Simulation summary

| Compound | System | Method | Remark | Shortest bond length Cl-Zn (to the surface) [Å] | Longest bond length Cl-Zn (to the surface) [Å] | Height above the adsorbate-free surface's top heavy atom [Å] |
|---|---|---|---|---|---|---|
| fluorinated wurtzite ZnO(10-10), with 11.9 F per nm² | Cl atom (bonded to 2 Zn of the surface) of reacted SiH2Cl2 (split into ClFH2Si (with F from the slab, with no bond to the surface) and Cl (on Zn)), coverage 0.75 per nm² | r²SCAN+rVV10 | the surface is metastable, as it has a lower form; other products may be lower | 2.30 | 2.31 | 0.4 |